Computed values

gas-phase reaction Pb(OiPr)2 → PbH(OiPr) + Me2CO
functional: transition-state theory on PBE0-D3(BJ)
remark: not checked against measurements; the saddle lies below the separated products
log10 of the high-pressure-limit unimolecular rate constant k∞ in s⁻¹ at 200 °C: 2.8
log10 of the high-pressure-limit unimolecular rate constant k∞ in s⁻¹ at 300 °C: 4.6
log10 of the high-pressure-limit unimolecular rate constant k∞ in s⁻¹ at 400 °C: 6.0

an isolated pair of neutral Sb and Ir atoms, lowest electronic state found, head-on collision, by centre-of-mass energy
functional: scalar-relativistic Hartree-Fock
remark: not checked against measurements
r$_{min}$ at 1000 eV: 0.758 angstrom
r$_{min}$ at 3000 eV: 0.558 angstrom

low-k organosilicate glass (SiCOH) with a 1:1 CH3:Si ratio (Si$_{22}$C$_{22}$O$_{33}$H$_{66}$ supercell), reaction Si-O + HBr → Si-Br + H-O of one molecule with one Si-O bond, at one 1.64 Å bond picked for a low transition state, with the attacked Si bonded to O at 1.62, O at 1.64, O at 1.65 and C at 1.84 Å, and the leaving O to 2 Si at an angle of 127° to the bond
functional: PBE0-D3(BJ) on r²SCAN+rVV10 geometries
remark: the glass is a bond-switching model
calculated zone-center band gap of the bare supercell before adding the molecule: 7.60 eV
calculated band gap E$_{g}$ of the simulation cell (Γ point, pre-reactive complex): 7.72 eV
calculated gamma-point energy gap of the simulation cell at the TS geometry: 7.07 eV
calculated band gap E$_{g}$ of the simulation cell (Γ point, product): 7.58 eV

I loss from IrI(CO)3⁺ to give Ir(CO)3⁺ in the gas phase
functional: ωB97M-V//ωB97X-D3(BJ)
remark: not checked against measurements
reaction energy for dissociation at 0 K: 1.93 eV

bare Ru(0001) surface relative to amorphous SiO$_{2}$ with 4.1 OH nm⁻², initial uptake of tricarbonyl(trimethylenemethane)ruthenium after the inhibitor butylamine (100 Pa; a full layer wherever it stays), precursor partial pressure 10 Pa
functional: transition-state theory on optB88-vdW//r²SCAN+rVV10 (no better than guessing on published processes)
remark: r2SCAN+rVV10 missed its lab check on sticking probabilities; first steps on ideal surfaces, not a film's selectivity; one patch of a glass that a learned potential made; the limits are for a further step that takes 1 s or no time; the reference surface relaxed to a lower form; the slab has a lower form; this approach missed its lab check on selectivity; uptake on Ru(0001) is rough
lower limit of the common logarithm of the Ru(0001)-to-SiO$_{2}$ uptake-rate ratio at 250 °C: 0.6
lower limit of the common logarithm of the Ru(0001)-to-SiO$_{2}$ uptake-rate ratio at 350 °C: 0.6
upper bound for the uptake rate on Ru(0001) relative to that on SiO$_{2}$, as log10, at 250 °C: 2.9
upper bound for the uptake rate on Ru(0001) relative to that on SiO$_{2}$, as log10, at 350 °C: 4.5

amorphous HfO$_{2}$ on an amorphous In$_{3}$GaZn$_{2}$O$_{8}$ substrate, O atom (bonded to 3 Hf at 2.12 to 2.34 Å; 3.5 Å from the defect's centre; 2.1 Å into the amorphous HfO2 from the interface) at an O vacancy (charge +2; 4.4 Å into the amorphous HfO2 from the interface) in a stack
functional: HSE06 ΔSCF
remark: atoms' shifts narrowly missed their lab check; one small model of the interface; includes a wider rearrangement of the stack; atoms move off their sites; the defect has rebonded away from its first site; includes this model's interface dipole
O 1s binding energy shift relative to the average inside the defect-free amorphous In$_{3}$GaZn$_{2}$O$_{8}$: 0.17 eV

w-AlN, interstitial N paired with H at an interstitial site, charge -2, Cs symmetry, local vibrational mode: the highest of 4
functional: RPBE at r²SCAN's lattice
harmonic frequency calculated in the 72-atom host supercell with one k-point: 1786 cm^-1

gaseous SiBrI2, name: bromodiiodosilyl radical
functional: CCSD(T)//ωB97X-D3(BJ)
remark: not checked against measurements
ionisation energy (vertical): 8.12 eV
vertical electron affinity: 2.28 eV
EA_adiab: 3.21 eV
E(neutral) − E(anion) at the anion's equilibrium geometry: 3.72 eV

CO$_{2}$(ads) → CO(ads) + O(ads) on Si-terminated NiSi$_{2}$(111)
functional: RPBE//rev-vdW-DF2
E$_{TS}$ relative to the gas-phase reactant: 1.03 eV

polar dissociation of an isolated SiCl$_{2}$(NH$_{2}$) molecule to SiCl$_{2}$⁺ and NH$_{2}$⁻ by electron impact
functional: B2GP-PLYP-D3(BJ)//ωB97X-D3(BJ)
remark: not checked against measurements
reaction threshold energy from thermochemistry at 0 K: 11.62 eV

gaseous SO2H2, name: dihydridodioxosulfur
functional: PBE0-D3(BJ)//ωB97X-D3(BJ)
remark: this method's mean absolute error is over its lab check's limit; the ion is at best metastable; a dipole-bound anion wouldn't show in this basis
EA_adiab: 0.01 eV

w-ZnO:Be with Be at 4.17% of cation sites, zero stress, one Zn$_{46}$Be$_{2}$O$_{48}$ SQS supercell, coherent switching path through the planar layered-hexagonal structure
functional: PBEsol
remark: not checked against measurements
energy barrier to polarisation reversal, ΔE$_{b}$: 139.2 meV per formula unit
ΔE(reversed − initial), same dopant site occupancy: 0.0 meV per formula unit
P$_{sp}$ (half the switching charge along c): 87.1 μC cm⁻²

gas-phase dissociation Hf(NMe2)2(OH)2⁺ → Hf(NMe2)2(OH)⁺ + OH
functional: ωB97M-V//ωB97X-D3(BJ)
remark: not checked against measurements
reaction energy for dissociation at 0 K: 4.18 eV

gaseous WH6, name: tungsten hexahydride
functional: ωB97X-D3(BJ)
distance from the W centre to the nearest ligand H atom: 1.657 angstrom
longest W–H distance from the central atom to a ligand: 1.709 angstrom
H-W-H bond angle (min.): 63 degrees
largest H–W–H bond angle: 120 degrees

Ir(C2H4)2Cp adsorbed on Si-terminated IrSi(011) (axes b < a < c)
functional: rev-vdW-DF2
remark: this method missed its lab check on binding energies; an adsorbed state has a lower form, perhaps behind a barrier
Gibbs free energy change on adsorption (harmonic) at 200 °C and 10 Pa: 0.32 eV
Gibbs free energy change on adsorption (harmonic) at 300 °C and 10 Pa: 0.61 eV
Gibbs free energy change on adsorption (harmonic) at 400 °C and 10 Pa: 0.90 eV

aqueous cleavage of the Si-N bond of Si(NH2)2-NH in the ring Si(NH2)2NH(SiH2NH)2 (a cluster model of silicon nitride) by F⁻, microsolvated by 3 extra waters, 1 mol/L etchant, associative route
functional: PBE0-D3(BJ)/SMD//B3LYP-D4
remark: this method missed its lab check; in ωB97M-V/SMD it lies below a neighboring minimum, so is no barrier from that side
ΔG of TS1 for Si-F bond formation at 25 °C with respect to the separate reactants: 54.7 kJ/mol